r²SCAN gives BaRh2B2N (I4/mmm) a Ba-5d N(EF) per eV per Ba atom of 0.11, a Rh-4d N(EF) per eV per Rh atom of 0.33, a B-2p N(EF) per eV per B atom of 0.11 and a N-2p N(EF) per eV per N atom of 0.057.

r²SCAN gives La2Au3InAl4 (P-4m2) a La-5d N(EF) per eV per La atom of 0.74, a La-4f N(EF) per eV per La atom of 0.083, an Au-5d N(EF) per eV per Au atom of 0.076, an In-5s N(EF) per eV per In atom of 0.027, an In-5p N(EF) per eV per In atom of 0.21 and an Al-3p N(EF) per eV per Al atom of 0.28.

r²SCAN gives CaLa₂Ga₆ (P6/mmm, no. 191) a Ca-3d N(EF) per eV per Ca atom of 0.40, a La-5d N(EF) per eV per La atom of 0.89, a La-4f N(EF) per eV per La atom of 0.064, a Ga-4s N(EF) per eV per Ga atom of 0.017 and a Ga-4p N(EF) per eV per Ga atom of 0.27.

r²SCAN predicts that ordered ZnGa₁.₇₅Al₀.₂₅ (P3̄m1, no. 164) has a Zn-3d N(EF) per eV per Zn atom of 0.011, a Ga-4s N(EF) per eV per Ga atom of 0.10, a Ga-4p N(EF) per eV per Ga atom of 0.28 and an Al-3p N(EF) per eV per Al atom of 0.19.

r²SCAN gives ScPd2 (C2/m) a Sc-3d N(EF) per eV per Sc atom of 0.61 and a Pd-4d N(EF) per eV per Pd atom of 0.11.

r²SCAN gives ScHf3N (Pmn21) a Sc-3d N(EF) per eV per Sc atom of 0.71, a Hf-5d N(EF) per eV per Hf atom of 0.72 and a N-2p N(EF) per eV per N atom of 0.065.

r²SCAN predicts that Ir₂TiSi (Cmcm, no. 63) has an Ir-5d N(EF) per eV per Ir atom of 0.31, a Ti-3d N(EF) per eV per Ti atom of 0.54 and a Si-3p N(EF) per eV per Si atom of 0.071.

r²SCAN gives ScMgCuAu (F4̄3m, no. 216) a Sc-3d N(EF) per eV per Sc atom of 1.08, a Cu-3d N(EF) per eV per Cu atom of 0.10 and an Au-5d N(EF) per eV per Au atom of 0.073.

r²SCAN predicts that Sr₄CuGa₃ (Pmm2, no. 25) has a Sr-4d N(EF) per eV per Sr atom of 0.60, a Cu-3d N(EF) per eV per Cu atom of 0.11, a Ga-4s N(EF) per eV per Ga atom of 0.020 and a Ga-4p N(EF) per eV per Ga atom of 0.92.

r²SCAN gives LaPt₃Si (I4mm, no. 107) a La-5d N(EF) per eV per La atom of 0.67, a La-4f N(EF) per eV per La atom of 0.10, a Pt-5d N(EF) per eV per Pt atom of 0.28 and a Si-3p N(EF) per eV per Si atom of 0.45.

r²SCAN predicts that Ag₄Au₈In (Pmm2, no. 25) has an Ag-4d N(EF) per eV per Ag atom of 0.044, an Au-5d N(EF) per eV per Au atom of 0.075, an In-5s N(EF) per eV per In atom of 0.077 and an In-5p N(EF) per eV per In atom of 0.51.

r²SCAN predicts that Ni₂RhZnC (P4/mmm, no. 123) has a Ni-3d N(EF) per eV per Ni atom of 0.92, a Rh-4d N(EF) per eV per Rh atom of 0.61, a Zn-3d N(EF) per eV per Zn atom of 0.002 and a C-2p N(EF) per eV per C atom of 0.59.

r²SCAN gives Ba3AlSn2 (Pnma) a Ba-5d N(EF) per eV per Ba atom of 0.18, an Al-3p N(EF) per eV per Al atom of 0.11, a Sn-5s N(EF) per eV per Sn atom of 0.009 and a Sn-5p N(EF) per eV per Sn atom of 0.20.

r²SCAN predicts that BaGdO3 (R-3c) has a Ba-5d N(EF) per eV per Ba atom of 0.010, a Gd-5d N(EF) per eV per Gd atom of 0.038, a Gd-4f N(EF) per eV per Gd atom of 0.17 and an O-2p N(EF) per eV per O atom of 0.37.

r²SCAN predicts that CeCrP₂N₆ (C2/c, no. 15) has a Ce-5d N(EF) per eV per Ce atom of 0.025, a Ce-4f N(EF) per eV per Ce atom of 0.32, a Cr-3d N(EF) per eV per Cr atom of 0.75, a P-3p N(EF) per eV per P atom of 0.013 and a N-2p N(EF) per eV per N atom of 0.14.

r²SCAN gives Au₈InSb₂ (P1̄, no. 2) an Au-5d N(EF) per eV per Au atom of 0.088, an In-5s N(EF) per eV per In atom of 0.14, an In-5p N(EF) per eV per In atom of 0.34, a Sb-5s N(EF) per eV per Sb atom of 0.083 and a Sb-5p N(EF) per eV per Sb atom of 0.44.

r²SCAN gives ZrNbCu₂Si₄ (P4mm, no. 99) a Zr-4d N(EF) per eV per Zr atom of 0.38, a Nb-4d N(EF) per eV per Nb atom of 0.39, a Cu-3d N(EF) per eV per Cu atom of 0.045 and a Si-3p N(EF) per eV per Si atom of 0.11.

r²SCAN predicts that Cu₄Au₃Zn₄ (Immm, no. 71) has a Cu-3d N(EF) per eV per Cu atom of 0.075, an Au-5d N(EF) per eV per Au atom of 0.064 and a Zn-3d N(EF) per eV per Zn atom of 0.007.

r²SCAN predicts that Y12Co6In (Im-3) has an Y-4d N(EF) per eV per Y atom of 0.65, a Co-3d N(EF) per eV per Co atom of 0.67, an In-5s N(EF) per eV per In atom of 0.006 and an In-5p N(EF) per eV per In atom of 0.31.

r²SCAN gives SrTaO₃ (Pnma, no. 62) a Sr-4d N(EF) per eV per Sr atom of 0.068, a Ta-5d N(EF) per eV per Ta atom of 0.95 and an O-2p N(EF) per eV per O atom of 0.050.

r²SCAN gives Pd₃Pt₄Cu (C2/m, no. 12) a Pd-4d N(EF) per eV per Pd atom of 1.25, a Pt-5d N(EF) per eV per Pt atom of 1.48 and a Cu-3d N(EF) per eV per Cu atom of 0.36.

r²SCAN predicts that TmMnGe (Pnma, no. 62) has a Tm-5d N(EF) per eV per Tm atom of 0.71, a Mn-3d N(EF) per eV per Mn atom of 0.66, a Ge-4s N(EF) per eV per Ge atom of 0.010 and a Ge-4p N(EF) per eV per Ge atom of 0.13.

r²SCAN predicts that Th5Pb4 (P63/mcm) has a Th-6d N(EF) per eV per Th atom of 0.70, a Th-5f N(EF) per eV per Th atom of 0.21, a Pb-6s N(EF) per eV per Pb atom of 0.009 and a Pb-6p N(EF) per eV per Pb atom of 0.22.

r²SCAN gives Y₂IrPtAl₄ (Amm2, no. 38) an Y-4d N(EF) per eV per Y atom of 0.83, an Ir-5d N(EF) per eV per Ir atom of 0.39, a Pt-5d N(EF) per eV per Pt atom of 0.18 and an Al-3p N(EF) per eV per Al atom of 0.39.

r²SCAN predicts that MgIr₂Sn (P4/mmm, no. 123) has an Ir-5d N(EF) per eV per Ir atom of 0.39, a Sn-5s N(EF) per eV per Sn atom of 0.049 and a Sn-5p N(EF) per eV per Sn atom of 0.16.

r²SCAN predicts that Sc₁₁Si₁₀ (I4/mmm, no. 139) has a Sc-3d N(EF) per eV per Sc atom of 0.88 and a Si-3p N(EF) per eV per Si atom of 0.17.

r²SCAN predicts that Y6Au5Sn (Cmmm) has an Y-4d N(EF) per eV per Y atom of 0.73, an Au-5d N(EF) per eV per Au atom of 0.078, a Sn-5s N(EF) per eV per Sn atom of 0.026 and a Sn-5p N(EF) per eV per Sn atom of 0.25.

r²SCAN predicts that Cu₂GeSiAs₄ (I4̄, no. 82) has a Cu-3d N(EF) per eV per Cu atom of 0.39, a Ge-4s N(EF) per eV per Ge atom of 0.022, a Ge-4p N(EF) per eV per Ge atom of 0.17, a Si-3p N(EF) per eV per Si atom of 0.11, an As-4s N(EF) per eV per As atom of 0.027 and an As-4p N(EF) per eV per As atom of 0.68.

r²SCAN gives YFe3Si2 (P63/mmc) an Y-4d N(EF) per eV per Y atom of 0.47, a Fe-3d N(EF) per eV per Fe atom of 0.53 and a Si-3p N(EF) per eV per Si atom of 0.20.

r²SCAN predicts that Dy₅Ir₄Si₁₀ (P4/mbm, no. 127) has a Dy-5d N(EF) per eV per Dy atom of 0.45, an Ir-5d N(EF) per eV per Ir atom of 0.33 and a Si-3p N(EF) per eV per Si atom of 0.23.

r²SCAN gives Lu₅Ge₃O (P6₃/mcm, no. 193) a Lu-5d N(EF) per eV per Lu atom of 0.45, a Lu-4f N(EF) per eV per Lu atom of 0.002, a Ge-4s N(EF) per eV per Ge atom of 0.003, a Ge-4p N(EF) per eV per Ge atom of 0.044 and an O-2p N(EF) per eV per O atom of 0.034.

r²SCAN predicts that Ca3Cu7Al2 (R-3m) has a Ca-3d N(EF) per eV per Ca atom of 0.47, a Cu-3d N(EF) per eV per Cu atom of 0.075 and an Al-3p N(EF) per eV per Al atom of 0.38.